DFT results

Formula	System	Method	Remark	Result
initially clean Rh(100) after adsorption of 0.9 S atoms per nm²	reaction S(g) → S(surface), 1.15 nm² supercell	r2SCAN+rVV10	this method missed its lab check; its electronic state is in doubt	mean energy change of the reaction on going from zero to this coverage -6.39 eV
initially bare GaN(10-10), after replacing 3.0 N per nm² by 3 Br each	reaction N(surface) + 3/2 Br2(g) → 3 Br(surface) + 1/2 N2(g), 0.99 nm² cell	HSE06//r2SCAN+rVV10	not checked against measurements; a rebuilt layer, which a real surface needn't reach	mean energy change of the reaction on going from zero to this coverage -3.94 eV
initially clean Ta(110) after adsorption of 4.3 O atoms per nm²	reaction 1/2 O2(g) → O(surface), 0.92 nm² supercell	RPBE//r2SCAN+rVV10	r2SCAN+rVV10 missed its lab check	mean energy change of the reaction on going from zero to this coverage -4.63 eV; incremental reaction energy, averaged from 3.3 per nm² up to this coverage -4.55 eV
H-terminated Ge(110) (one H per top Ge atom) with 2.9 HCl per nm² adsorbed	reaction HCl(g) → HCl(surface, split or whole), 1.36 nm² supercell	(RPA+rSE)@PBEsol//r2SCAN+rVV10	r2SCAN+rVV10 missed its lab check on metals; a rebuilt layer, which a real surface needn't reach	mean energy change of the reaction on going from zero to this coverage -0.34 eV
bare buckled-dimer Si(100), p(2×2) cell, following iodine adsorption to 5.1 × 10¹⁴ cm⁻²	reaction I(g) → I(surface), 1.18 nm² supercell	HSE06//r2SCAN+rVV10	r2SCAN+rVV10 missed its lab check on metals	mean energy change of the reaction on going from zero to this coverage -2.80 eV
4H-SiC(11-20), clean before adsorbing 3.7 Cl nm⁻²	reaction Cl(g) → Cl(surface), 1.07 nm² supercell	HSE06//r2SCAN+rVV10	r2SCAN+rVV10 missed its lab check on metals	mean energy change of the reaction on going from zero to this coverage -3.41 eV
GaAs(110) slab, initially bare, with O surface coverage of 2.2 atoms per square nanometre	reaction 1/2 O2(g) → O(surface), 1.35 nm² supercell	rev-vdW-DF2//r2SCAN+rVV10	r2SCAN+rVV10 missed its lab check on metals; a rebuilt layer, which a real surface needn't reach	mean energy change of the reaction on going from zero to this coverage -2.52 eV; incremental reaction energy, averaged from 0.7 per nm² up to this coverage -2.78 eV
hydroxylated (0001) face of hexagonal-phase La2O3 in a rearranged configuration with OH, after exchanging 2.5 OH per square nanometer for bromine	reaction OH(surface) + 1/2 Br2(g) → Br(surface) + 1/2 O2(g) + 1/2 H2(g), 1.20 nm² supercell	HSE06//r2SCAN+rVV10	not checked against measurements; a rebuilt layer, which a real surface needn't reach	mean energy change of the reaction on going from zero to this coverage 0.79 eV
H-terminated diamond(100)-(2×1), one H per dimer atom, at an adsorbed HF density of 2.0 per nm²	reaction HF(g) → HF(surface, split or whole), 1.01 nm² supercell	RPBE//r2SCAN+rVV10	r2SCAN+rVV10 missed its lab check on metals; a rebuilt layer, which a real surface needn't reach	mean energy change of the reaction on going from zero to this coverage 0.77 eV; incremental reaction energy, averaged from 1.0 per nm² up to this coverage -0.15 eV
initially clean Ir(100) after adsorption of 20.4 Cl atoms per nm²	reaction 1/2 Cl2(g) → Cl(surface), 1.18 nm² supercell	r2SCAN+rVV10	this method missed its lab check; a rebuilt layer, which a real surface needn't reach; r2SCAN+rVV10's magnetism here may be an artefact	mean energy change of the reaction on going from zero to this coverage -1.22 eV; incremental reaction energy, averaged from 13.6 per nm² up to this coverage -0.49 eV
initially clean Au(111) after adsorption of 1.1 Cl atoms per nm²	reaction Cl(g) → Cl(surface), 0.87 nm² supercell	r2SCAN+rVV10	this method missed its lab check	mean energy change of the reaction on going from zero to this coverage -2.65 eV
initially bare Nb(110), after adsorbing 1.1 O per nm²	reaction O(g) → O(surface), 0.92 nm² cell	r2SCAN+rVV10	this method missed its lab check	mean energy change of the reaction on going from zero to this coverage -7.99 eV
initially bare InP(110), after adsorbing 0.7 O per nm²	reaction 1/2 O2(g) → O(surface), 1.47 nm² cell	RPBE//r2SCAN+rVV10	r2SCAN+rVV10 missed its lab check on metals; this coverage is unstable against its neighbours, or a lower structure was missed	mean energy change of the reaction on going from zero to this coverage -1.56 eV
initially bare W(110), after adsorbing 7.1 Br per nm²	reaction Br(g) → Br(surface), 0.85 nm² cell	r2SCAN+rVV10	this method missed its lab check	mean energy change of the reaction on going from zero to this coverage -3.85 eV
Br/Si0.5Ge0.5(100)-p(2×2) (buckled dimers) at 9.8 Br nm⁻², from the clean surface	reaction Br(g) → Br(surface), 1.23 nm² supercell	RPBE//r2SCAN+rVV10	r2SCAN+rVV10 missed its lab check on metals; a rebuilt layer, which a real surface needn't reach; one random arrangement of the alloy	mean energy change of the reaction on going from zero to this coverage -2.40 eV
ZrN(100) slab, initially bare, with F surface coverage of 28.6 atoms per square nanometre	reaction 1/2 F2(g) → F(surface), 0.84 nm² supercell	r2SCAN+rVV10	not checked against measurements; a rebuilt layer, which a real surface needn't reach; its electronic state is in doubt; the slab may be too thin	mean energy change of the reaction on going from zero to this coverage -4.33 eV; incremental reaction energy, averaged from 19.1 per nm² up to this coverage -3.82 eV
initially bare rutile SnO2(110), after replacing 3.1 O per nm² by 2 F each	reaction O(surface) + 2 HF(g) → 2 F(surface) + H2O(g), 1.29 nm² cell	RPA@PBEsol//r2SCAN+rVV10	not checked against measurements; sensitive to the slab's thickness	mean energy change of the reaction on going from zero to this coverage -1.70 eV
TiN(100) slab, initially bare, with I surface coverage of 2.8 atoms per square nanometre	reaction I(g) → I(surface), 0.71 nm² supercell	r2SCAN+rVV10	not checked against measurements	mean energy change of the reaction on going from zero to this coverage -3.00 eV
initially clean Mo(100) after adsorption of 5.1 Br atoms per nm²	reaction 1/2 Br2(g) → Br(surface), 0.79 nm² supercell	r2SCAN+rVV10	this method missed its lab check; r2SCAN+rVV10's magnetism here may be an artefact	mean energy change of the reaction on going from zero to this coverage -3.24 eV; incremental reaction energy, averaged from 2.5 per nm² up to this coverage -3.20 eV
hydroxylated m-ZrO2(001) [7.5 bridging OH nm⁻², 3.7 OH nm⁻² → F]	reaction OH(surface) + HF(g) → F(surface) + H2O(g), 1.07 nm² supercell	rev-vdW-DF2//r2SCAN+rVV10	not checked against measurements	mean energy change of the reaction on going from zero to this coverage -0.44 eV; incremental reaction energy, averaged from 1.9 per nm² up to this coverage -0.43 eV
initially clean Al(100) after adsorption of 9.4 Br atoms per nm²	reaction 1/2 Br2(g) → Br(surface), 1.27 nm² supercell	RPBE//r2SCAN+rVV10	r2SCAN+rVV10 missed its lab check; a rebuilt layer, which a real surface needn't reach	mean energy change of the reaction on going from zero to this coverage -1.50 eV; incremental reaction energy, averaged from 6.3 per nm² up to this coverage -1.38 eV
AlN(0001) carrying 0.75 F per outermost Al atom, with 1.0 N/nm² each replaced by 3 F	reaction N(surface) + 3 HF(g) → 3 F(surface) + NH3(g), 1.00 nm² supercell	RPBE//r2SCAN+rVV10	not checked against measurements; a rebuilt layer, which a real surface needn't reach; the polar slab has an unscreened field	mean energy change of the reaction on going from zero to this coverage -3.19 eV
rearranged form of amorphous SiO2 with F, after adsorbing 5.5 HF per nm²	reaction HF(g) → HF(surface, split or whole), 1.45 nm² cell	HSE06//r2SCAN+rVV10	not checked against measurements; a rebuilt layer, which a real surface needn't reach; one patch of a glass that a learned potential made	incremental reaction energy, averaged from 4.1 per nm² up to this coverage -0.63 eV
initially bare tetragonal SrTiO3(001), SrO-ended, after replacing 7.4 O per nm² by S	reaction O(surface) + H2S(g) → S(surface) + H2O(g), 1.21 nm² cell	r2SCAN+rVV10	not checked against measurements; a rebuilt layer, which a real surface needn't reach	mean energy change of the reaction on going from zero to this coverage -0.24 eV; incremental reaction energy, averaged from 5.0 per nm² up to this coverage 0.79 eV
fluorinated anatase TiO2(001), with 4.7 terminal F per nm², after replacing 4.7 O per nm² by 2 F each	reaction O(surface) + 2 HF(g) → 2 F(surface) + H2O(g), 1.28 nm² cell	r2SCAN+rVV10	not checked against measurements; a rebuilt layer, which a real surface needn't reach	mean energy change of the reaction on going from zero to this coverage -1.51 eV; incremental reaction energy, averaged from 3.1 per nm² up to this coverage -1.48 eV
initially clean Pd(111) after adsorption of 15.3 O atoms per nm²	reaction O(g) → O(surface), 0.79 nm² supercell	RPBE//r2SCAN+rVV10	r2SCAN+rVV10 missed its lab check; a rebuilt layer, which a real surface needn't reach; its electronic state is in doubt; r2SCAN+rVV10's magnetism here may be an artefact	mean energy change of the reaction on going from zero to this coverage -3.21 eV
hydroxylated (010) face of beta-Ga2O3, bearing 5.8 terminal and 5.8 bridging OH per square nanometer, onto which 5.8 HF per square nanometer have been adsorbed	reaction HF(g) → HF(surface, split or whole), 1.37 nm² supercell	HSE06//r2SCAN+rVV10	not checked against measurements; the starting surface has a lower form	mean energy change of the reaction on going from zero to this coverage -1.02 eV; incremental reaction energy, averaged from 4.4 per nm² up to this coverage -0.90 eV
initially clean Ru(10-10) after adsorption of 2.2 H atoms per nm²	reaction 1/2 H2(g) → H(surface), 0.92 nm² supercell	rev-vdW-DF2//r2SCAN+rVV10	r2SCAN+rVV10 missed its lab check; its electronic state is in doubt; r2SCAN+rVV10's magnetism here may be an artefact	mean energy change of the reaction on going from zero to this coverage -0.55 eV; incremental reaction energy, averaged from 1.1 per nm² up to this coverage -0.56 eV
restructured fluorinated (10-10)-oriented wurtzite ZnO surface with F, after exchanging 0.7 × 10¹⁴ O atoms/cm² for 2 F apiece	reaction O(surface) + 2 HF(g) → 2 F(surface) + H2O(g), 1.34 nm² supercell	r2SCAN+rVV10	not checked against measurements	mean energy change of the reaction on going from zero to this coverage -0.91 eV
initially bare Ag(111), after adsorbing 13.9 F per nm²	reaction 1/2 F2(g) → F(surface), 0.86 nm² cell	rev-vdW-DF2//r2SCAN+rVV10	r2SCAN+rVV10 missed its lab check; a rebuilt layer, which a real surface needn't reach	mean energy change of the reaction on going from zero to this coverage -2.21 eV; incremental reaction energy, averaged from 10.4 per nm² up to this coverage -2.03 eV
initially bare monoclinic WO3(001), after replacing 1.8 O per nm² by S	reaction O(surface) + H2S(g) → S(surface) + H2O(g), 1.08 nm² cell	r2SCAN+rVV10	not checked against measurements	mean energy change of the reaction on going from zero to this coverage 0.12 eV; incremental reaction energy, averaged from 0.9 per nm² up to this coverage 0.12 eV
initially clean α-MoO3(010) after 1:2 replacement of oxygen by chlorine (3.1 O nm⁻² replaced)	reaction O(surface) + 2 HCl(g) → 2 Cl(surface) + H2O(g), 1.29 nm² supercell	HSE06//r2SCAN+rVV10	not checked against measurements; a rebuilt layer, which a real surface needn't reach; the slab may be too thin	mean energy change of the reaction on going from zero to this coverage 0.03 eV; incremental reaction energy, averaged from 1.5 per nm² up to this coverage -0.60 eV